Simulation summary

crystal & case & functional & remark & result \\
\hline
gaseous AlMe2(dmp) & name: (3-dimethylaminopropyl)dimethylaluminium & G0W0@ωB97X-D3(BJ)//ωB97X-D3(BJ) & not checked against measurements & binding energy of occupied level 8 (counted from the highest, with levels of like energy grouped) 13.1 eV; binding energy of occupied level 9 (counted from the highest, with levels of like energy grouped) 13.3 eV; binding energy of occupied level 10 (counted from the highest, with levels of like energy grouped) 14.0 eV; binding energy of occupied level 11 (counted from the highest, with levels of like energy grouped) 14.7 eV; binding energy of occupied level 12 (counted from the highest, with levels of like energy grouped) 15.4 eV; binding energy of occupied level 13 (counted from the highest, with levels of like energy grouped) 16.3 eV \\
gaseous P(SH)3 & name: tris(sulfanyl)phosphine & G0W0@ωB97X-D3(BJ)//ωB97X-D3(BJ) & not checked against measurements & binding energy of occupied level 8 (counted from the highest, with levels of like energy grouped) 22.8 eV; binding energy of occupied level 9 (counted from the highest, with levels of like energy grouped) 24.7 eV \\
gaseous GaMe(PH3) & name: methyl(phosphine)gallium & G0W0@ωB97X-D3(BJ)//ωB97X-D3(BJ) & not checked against measurements & binding energy of occupied level 8 (counted from the highest, with levels of like energy grouped) 25.2 eV \\
gaseous GaCl2(OiPr) & name: dichloro(isopropoxo)gallium & G0W0@ωB97X-D3(BJ)//ωB97X-D3(BJ) & not checked against measurements & binding energy of occupied level 8 (counted from the highest, with levels of like energy grouped) 13.6 eV; binding energy of occupied level 9 (counted from the highest, with levels of like energy grouped) 13.8 eV; binding energy of occupied level 10 (counted from the highest, with levels of like energy grouped) 14.1 eV; binding energy of occupied level 11 (counted from the highest, with levels of like energy grouped) 15.0 eV; binding energy of occupied level 12 (counted from the highest, with levels of like energy grouped) 15.4 eV; binding energy of occupied level 13 (counted from the highest, with levels of like energy grouped) 15.8 eV \\
gaseous Sn(NEtMe)4 & name: tetrakis(ethylmethylamido)tin & G0W0@ωB97X-D3(BJ)//ωB97X-D3(BJ) & not checked against measurements & binding energy of occupied level 8 (counted from the highest, with levels of like energy grouped) 12.4 eV; binding energy of occupied level 9 (counted from the highest, with levels of like energy grouped) 12.8 eV; binding energy of occupied level 10 (counted from the highest, with levels of like energy grouped) 13.3 eV; binding energy of occupied level 11 (counted from the highest, with levels of like energy grouped) 13.7 eV; binding energy of occupied level 12 (counted from the highest, with levels of like energy grouped) 14.1 eV; binding energy of occupied level 13 (counted from the highest, with levels of like energy grouped) 14.5 eV \\
gaseous SiClBr3 & name: tribromochlorosilane & G0W0@ωB97X-D3(BJ)//ωB97X-D3(BJ) & not checked against measurements & binding energy of occupied level 8 (counted from the highest, with levels of like energy grouped) 24.7 eV; binding energy of occupied level 9 (counted from the highest, with levels of like energy grouped) 25.2 eV; binding energy of occupied level 10 (counted from the highest, with levels of like energy grouped) 26.5 eV \\
gaseous AlH2(OMe) & name: dihydrido(methoxo)aluminium & G0W0@ωB97X-D3(BJ)//ωB97X-D3(BJ) & not checked against measurements & binding energy of occupied level 8 (counted from the highest, with levels of like energy grouped) 22.4 eV; binding energy of occupied level 9 (counted from the highest, with levels of like energy grouped) 30.6 eV \\